- tetragonal YRh₂B₂C [No. 139], neutral missing rhodium atom, rhodium-rich environment: DFT-r2SCAN defect formation energy 1.48 eV
- tetragonal C₄H₆AgN₃ [No. 122], missing hydrogen atom, defect on 16e at 0.06, 0.62, 0.63, at the chemical potentials of the phases the host would decompose to: r2SCAN+rVV10 with HSE06 band edges formation energy with Fermi level in mid gap 1.26 eV
- Ca2VO4Cl [Pbcm]: r2SCAN with HSE06 band edges (remark: only lower bounds) p type limit above valence band 0.86 eV, n type limit below conduction band -0.36 eV
- monoclinic Bi₂(SO₄)(TeO₃)₂ [No. 15], fluorine replacing oxygen, 8f position, fractional coordinates 0.2, 0.27, 0.62, synthesis conditions most favouring the defect: r2SCAN with HSE06 band edges (remark: further charges may be stable) formation energy with Fermi level at valence band top (charge +1) -1.92 eV, formation energy with Fermi level at valence band top (charge 0) 1.24 eV, formation energy with Fermi level at valence band top (charge -1) 4.17 eV
- tetragonal magnesium silver antimonide (MgAgSb) [No. 120], carbon replacing antimony, Δμ at the growth limit of lowest defect ΔH_f: r2SCAN with HSE06 band edges formation energy with Fermi level in mid gap 3.94 eV
- cubic ordered Cd₀.₇₅Zn₀.₂₅S [No. 215], excess electron self-trapped as a small polaron: DFT-r2SCAN (remark: no self-trapped carrier was found) trapping energy 0.00 eV
- orthorhombic BaAg₂Te₂(100) [No. 62], terminated by Ba over Te: r2SCAN+rVV10 surface energy 0.66 J/m²
- cubic yttrium oxide, hafnium replacing yttrium next to nitrogen replacing oxygen: DFT-HSE06 (remark: Hf_Y–N_O(+5) may not be converged) net spin moment (charge +5) 1 μB